Simulation summary

We ran ωB97M-V//r2SCAN+rVV10 on the etch step (*O)SiF3 + HF(g) + NH3(g) → *OH + NH3(g) + SiF4(g) (HF breaking the last Si-O back bond, with NH3 as the proton's relay; once the site has reacted with 2 HF) on a-SiO2, surface OH number density = 4.1 per nm² (Si site with initial d(Si–F) = 1.57, 1.57, 1.57 Å and d(Si–O) = 1.59 Å, 1.45 nm² supercell) (remark: r2SCAN+rVV10 missed its lab check on barriers; a higher saddle may lie on the way; a lower path may exist; a structure isn't fully relaxed; one patch of a glass that a learned potential made; one site of one small amorphous model; the saddle covers only a later part of the step; the saddle may be that of another motion; the surface is metastable, as it has a lower form) and found that its ΔETS (relative to the separated reactants) is -0.78 eV.